Compound & Symmetry & Functional & Result \\
\hline
CoPdPt₂ & No. 166 & r²SCAN & average net Bader charge per Co atom 0.55 e; average net Bader charge per Pd atom 0.04 e; average net Bader charge per Pt atom -0.30 e \\
Sr₄Sb₃ & No. 220 & r²SCAN+rVV10 & magnitude of the Sb quadrupole coupling constant 61.9 MHz; highest Sb NQR frequency 18.6 MHz \\
Mg₃NiIn & No. 12 & r²SCAN & real dielectric function ε1(633 nm) -12; Im(ε) at 633 nm 20 \\
Li3BaP2 & C2/m & r²SCAN & nearest-neighbour P–P distance 2.25 angstrom; NN Li–P separation 2.51 angstrom; nearest-neighbour Li–Li distance 2.62 angstrom; NN Ba–P separation 3.23 angstrom \\
MnTaO₄ & No. 12 & HSE & calculated band gap 2.85 eV \\
C₁₄H₈F₆N₂ & No. 14 & r²SCAN+rVV10 & cell volume per atom 10.1 A^3/atom \\
Mn₂TaSi & No. 225 & r²SCAN & NN Mn–Si separation 2.52 angstrom; NN Mn–Ta separation 2.52 angstrom \\
Na2CN2 & C2/m & r²SCAN & me* 0.69 m_e \\